First-principles data

formula  case  theory  remark  result
bare Ir(111)  ordered monolayer of the sulfonic acid C18H38O3S (R-SO3H → RSO3* + ½ H2, R = octadecyl), 3.93 molecules per nm², 1 per cell  BEEF-vdW on rev-vdW-DF2 geometries  this kind of calculation missed its lab check; such changes were mostly too negative  change in work function after coating (Δφ) -0.28 eV
amorphous In-Zn mixed oxide with a molar In-to-Zn ratio of 1:3  O atom (neighbours Zn at 1.85 Å (which has 3 O), Zn at 1.89 Å (4 O), Zn at 1.89 Å (4 O); 3.74 Å from the defect) at an O vacancy (charge 0; the missing O was bonded to 1 In and 3 Zn; nearest metals Zn at 1.8 Å, Zn at 1.9 Å, In at 2.2 Å, Zn at 2.8 Å and Zn at 3.4 Å)  r2SCAN with a full core hole  such values missed their lab check; a learned potential made the glass  shift in the O K-edge absorption threshold with respect to the same atom without the defect -0.16 eV; O K-edge XAS centroid shift vs. the same atom in the defect-free structure 0.08 eV